hydrogen-terminated silicon (111) surface with one H on each topmost atom, recoil ejection of SiH from the surface, kick 25° from the outward normal at a random open azimuth to the group SiH as a whole, which has 3 Si-Si bonds to the surface and whose Si lies 1.50 Å below the highest atom, 1.15 nm² cell at 0 K by r2SCAN+rVV10 on r2SCAN geometries (remark: the same calculation in r2SCAN missed its lab check on differences between elements' cohesive energies) -> energy required to fully detach neutral SiH without re-optimisation of either fragment 7.11 eV